DFT results

[r2SCAN+rVV10] antipolar orthorhombic Pbca ZrO2 with an indium cation fraction of 6.25% and a compensating oxygen-vacancy concentration of 1.56% of O sites, coherent with the (111) plane of the polar phase at +2% biaxial strain, in its own most stable orientation, one SQS supercell (Zr30In2O63): effective coordination number of In = 6.1, mean bond length of In = 2.197 Å, effective coordination number of Zr = 6.7, mean bond length of Zr = 2.161 Å, effective coordination number of O = 3.4, mean bond length of O = 2.161 Å